DFT results

ωB97X-D3(BJ) run on gaseous CFBr⁻, doublet, anion of: bromofluoromethylene finished: C–F interatomic distance = 1.373 Å, C–Br interatomic distance = 2.217 Å, angle Br-C-F = 102 deg